Simulation summary

ion-pair production in the gas phase (e + NbF$_2$Cl$_2$ → NbF$_2$Cl⁺ + Cl⁻ + e)
functional: r²SCAN-D4//ωB97X-D3(BJ)
remark: not checked against measurements
reaction threshold energy from thermochemistry at 0 K: 8.84 eV

clean molybdenum (110) surface, reaction Ru(EtCp)2 → Ru(EtCp)* + EtCp* (Ru(EtCp)2 = bis(ethylcyclopentadienyl)ruthenium) at a full inhibitor layer of 3-hexyne (bound by hexyne → C6H9* + ½ H2; 3.3 per nm²), less one molecule per cell,, surface cell area 1.54 nm², p = 10 Pa
functional: transition-state theory on r²SCAN+rVV10
remark: not checked against measurements; a spectator ligand has slipped on or left its metal; from a constrained structure, not a true saddle; the inhibitors move aside, over an unknown barrier; the product can fall back, so it assumes a further step that takes 1 s; with estimated vibrations
log10 of the site-normalized net reaction rate in s⁻¹ at 150 °C, with competing channels neglected: -20.5
log10 of the site-normalized net reaction rate in s⁻¹ at 250 °C, with competing channels neglected: -19.3
log10 of the site-normalized net reaction rate in s⁻¹ at 350 °C, with competing channels neglected: -18.5

amorphous In-Ga oxide (In:Ga = 1:2), O atom (bonded to 1 In and 3 Ga at 1.87 to 2.29 Å), defect-free, quenched sample 1
functional: r2SCAN
remark: such values missed their lab check; a learned potential made the glass
oxygen-17 quadrupolar coupling C_Q: -2.91 MHz
electric field gradient asymmetry parameter: 0.48

gas-phase dissociative ionization e⁻ + Ru(EtCp)Me(CO)2 → Ru(EtCp)(CO)2⁺ (rearranged) + CH3 + 2 e⁻
functional: PBE0-D3(BJ)//ωB97X-D3(BJ)
remark: not checked against measurements
reaction threshold energy from thermochemistry at 0 K: 8.95 eV

shorted SrIrO$_3$(001)/KNbO$_3$(001)/SrIrO$_3$(001) MFM stack (tetragonal P4mm ferroelectric, SrO electrode termination), 17 cation planes thick, ending in NbO2, cubic perovskite SrIrO3 strained to fit the film, abrupt single-domain model, planes counted from the interface that the polarization points away from
functional: r²SCAN+rVV10
remark: not checked against measurements
out-of-plane polar off-centering of cations relative to anions in cation plane 1: 0.12 angstrom
out-of-plane polar off-centering of cations relative to anions in cation plane 2: 0.09 angstrom
out-of-plane polar off-centering of cations relative to anions in cation plane 3: 0.12 angstrom
out-of-plane polar off-centering of cations relative to anions in cation plane 4: 0.08 angstrom
out-of-plane polar off-centering of cations relative to anions in cation plane 5: 0.12 angstrom
out-of-plane polar off-centering of cations relative to anions in cation plane 6: 0.07 angstrom

β-Si$_3$N$_4$(0001) surface with 6.0 NH$_2$ groups and 6.0 NH groups per nm², etch step (*N)SnF3 + H2O(g) → *NH + SnF3(OH)(g) (H2O breaking the last Sn-N back bond; once the site has reacted with 2 HF; Sn in place of the reacting Si atom; the site also has a dative bond to *NH; the site also has a dative bond to *NH2), supercell cross-section 1.50 nm²
functional: HSE06-D3(BJ)//r²SCAN+rVV10 with a ωB97M-V cluster correction
remark: not checked against measurements
adsorption energy ΔE$_{ads}$ of the unreacted species (more negative = more strongly bound): -0.52 eV
reaction energy from separated reactants to separated products: 1.67 eV
energy change on forming the adsorbed products from the separated reactants: -0.82 eV
desorption energy of the gas-phase product: 2.49 eV

HfZrO$_4$ (HZO) (space group Pc), defect pair of the H interstitial and an Al-for-Zr substitution, alloy with ordered site occupancies, energetically preferred defect structure taken separately for each charge
functional: HSE06
remark: not checked against measurements
ΔE$_f$ (q = -2, E$_F$ = E$_{VBM}$) at a hydrostatic volume change ΔV/V$_0$ = -1.5%: 15 meV
ΔE$_f$ (q = -2, E$_F$ = E$_{VBM}$) at a hydrostatic volume change ΔV/V$_0$ = +1.5%: -34 meV
ΔE$_{form}$ (-2% biaxial strain, (001) plane, q = -2, E$_F$ at VBM): -216 meV
ΔE$_{form}$ (+2% biaxial strain, (001) plane, q = -2, E$_F$ at VBM): -39 meV
change in defect formation energy at -1% strain under uniaxial stress along [100], charge state -2, Fermi level at the VBM: -27 meV
change in defect formation energy at +1% strain under uniaxial stress along [100], charge state -2, Fermi level at the VBM: -5 meV

amorphous In-Ga-Zn oxide (In:Ga:Zn = 1:4:1), Ga atom (neighbours O at 1.82, 1.85, 1.86 and 1.89 Å; nearest metal Ga at 3.14 Å; 4.35 Å from the defect) at an O vacancy (charge +1; the missing O was bonded to 1 In and 2 Ga; nearest metals In at 1.2 Å, Ga at 2.6 Å, Ga at 3.1 Å, Ga at 3.3 Å and Zn at 3.4 Å)
functional: LAK on r²SCAN geometries
remark: not checked against measurements; a learned potential made the glass; the isotropic part lacks core polarization; this form is never the stable one in HSE06
isotropic hyperfine parameter for ⁶⁹Ga: 40.8 MHz
smallest-magnitude ⁶⁹Ga A-tensor principal value: 37.4 MHz
principal ⁶⁹Ga HFCC (middle in magnitude): 37.8 MHz
principal ⁶⁹Ga hyperfine coupling constant of largest magnitude: 47.0 MHz

Si(100)-(2×1), with one H on each dimer atom, etch step (*Ge)(*Si)(*SiH)SiH + HCl(g) → (*Si)(*SiH)SiHCl + *GeH (HCl breaking the Si-Ge back bond; Ge in place of one of the site's Si neighbours), 1.18 nm² cell
functional: HSE06-D3(BJ)//r²SCAN+rVV10
remark: not checked against measurements
adsorption energy E$_{ads}$ prior to reaction, with negative values for exothermic adsorption: -0.23 eV
reaction energy from the separated reactants to the product: -0.06 eV

free-standing (100) slab of antipolar orthorhombic (Pbca) HfO$_2$ with 6 cation layers, indexing cell 10.0 × 5.2 × 5.0 Å, biaxial strain: +1.5%, adsorbates: none
functional: r²SCAN on r²SCAN+rVV10 geometries
remark: not checked against measurements
E$_{bulk}$(parent crystal, same strain) − E$_{bulk}$(monoclinic P21/c, unstrained): 59.3 meV per cation

gas-phase dissociation Mo(NtBu)(OH)2⁻ → Mo(NtBu)(OH) + OH⁻
functional: ωB97M-V//ωB97X-D3(BJ)
remark: not checked against measurements
ΔE$_{diss}$(0 K): 3.49 eV

elementary step *AlCl → *Al + *Cl on Cu(111)
functional: rev-vdW-DF2
remark: this method puts whole depositions too far uphill
reaction energy relative to isolated adsorbed species, without coadsorbate interactions: 0.86 eV

amorphous InGaZnO4 (cooled at 270 K/ps), O atom (bonded to 2 In, 1 Ga and 1 Zn at 1.83 to 2.23 Å), defect-free, quenched sample 6
functional: r2SCAN
remark: such values missed their lab check; a learned potential made the glass; the sign means little, as η is near 1
oxygen-17 quadrupolar coupling C_Q: 2.99 MHz
electric field gradient asymmetry parameter: 0.92

beta-gallium oxide, Zr-for-Ga substitution, 4i site, CN = 6 (O), d$_{avg}$ = 2.00 Å, each μ equal to that of the pure element
functional: r²SCAN with HSE06 band edges
remark: not checked against measurements
defect formation enthalpy with the Fermi energy at midgap: -4.80 eV
stable charge state q at midgap E$_F$: 1 e

the gas-phase reaction [SnI4]2 → 2 SnI4
functional: PBE0-D3(BJ)
remark: the dimer is a loose pair
ΔH$_{diss}$ at 298 K: 24.0 kJ/mol
ΔS$_{rxn}$ at 298 K and 1 bar: 152 J/(mol K)

amorphous oxide of In and Zn in the atomic ratio 5:1, O atom (bonded to 4 In; 3.84 Å from the defect) at an O vacancy (charge +2; the missing O was bonded to 4 In; nearest metals In at 2.3 Å, In at 2.5 Å, In at 2.6 Å, In at 2.7 Å and Zn at 3.2 Å)
functional: r2SCAN
remark: such values missed their lab check; a learned potential made the glass
oxygen-17 quadrupolar coupling C_Q: -3.16 MHz
electric field gradient asymmetry parameter: 0.25